Formula  Method  Metal–substrate distance [Å]
TiO2-terminated cubic perovskite-structured BaTiO3(001) with a TiN(001) overlayer  r²SCAN+rVV10  1.86
Zr(0001) on Hf-ended SrHfO3(010) (orthorhombic perovskite structure)  r²SCAN+rVV10  1.51